First-principles data

## TiPd7 (No. 139)
PBEsol results
single-crystal elastic constant C33: 267.6 GPa
single-crystal elastic constant C44: 105.9 GPa
Voigt-Reuss-Hill Poisson ratio ν_VRH: 0.337
polycrystalline P-wave velocity: 5.170 km/s
transverse wave speed cT in a polycrystalline solid: 2.567 km/s
elastic-constant Debye temperature TD: 351.6 K

## PtTa2Se6, atomically thin sheet
HSE06 results
average DOS within approximately ±0.4 eV of the Fermi level: 0.133 states/eV per atom

## Ti3Mo2Pt (No. 65), (010) facet, film thickness 13.2 Å
PBEsol results
average DOS within approximately ±0.2 eV of the Fermi level: 1.062 states/eV per atom

## SrCuInS3 (No. 11)
r2SCAN+D3(BJ)-ATM results
theoretical direct band gap: 1.072 eV

## Hf3PtAl3Ge2 (No. 189)
PBEsol results
cell volume per atom: 17 Å³/atom

## BaGa2Al4 (No. 65), (110) facet, film thickness 8.6 Å
PBEsol results
remark: doubtful
average DOS within approximately ±0.2 eV of the Fermi level: 0.380 states/eV per atom

## CsC2O2 (No. 12), H_i^{×}, 40-site supercell
r²SCAN results
total spin moment ms of the cell: 1 μ_B
maximum local spin moment: 0.214 μ_B

## Zr10AlSnSb4 (No. 5), V_Zr^{×} (6-fold site), 32-site supercell
r2SCAN+SOC results
average DOS within approximately ±0.4 eV of the Fermi level: 0.690 states/eV per atom

## HfZrTiPd4As4 (P1), neutral Zr interstitial, 33-atom cell, from the pure elements
WC results
remark: doubtful: it includes the strain energy of another functional's geometry
E_form: -1.9 eV

## BaCoGa6 (No. 123), Zn_Ga (next to 5 Ga), 16.7% Zn-doped
r²SCAN results
lattice parameter a: 4.295 Å
⟨dNN⟩ (dopant site, 5-fold coordination): 2.625 Å
lattice volume change on a per-atom basis: -0.616 %

## MgZnLa2Sn2 (Immm)
r²SCAN results
transverse wave speed cT in a polycrystalline solid: 2.361 km/s
elastic-constant Debye temperature TD: 257.9 K

## NbW2Mo8 (No. 12), V_W^{×}, 33 atoms per supercell, pure elements as reference
PET-MAD-S 1.6 (machine-learned potential) results
E_form: 3.2 eV

## As5Te7I (No. 1), V_As^{×} (site 4 of 5), 26 atoms per supercell, pure elements as reference
r2SCAN+D3(BJ) results
E_form: 1.8 eV

## Ca2Ir2Ni (No. 71), (100) facet, film thickness 8.7 Å
v2-sregTM results
work function: 3.4 eV

## Pd3AuBi2Sb6 (No. 148), (0001) facet, film thickness 7.4 Å
PBEsol results
work function: 4.0 eV

## V7W2Mo2 (C2/m), (100) surface, 16.2 Å film
r²SCAN results
surface energy per unit area: 3.2 J/m^2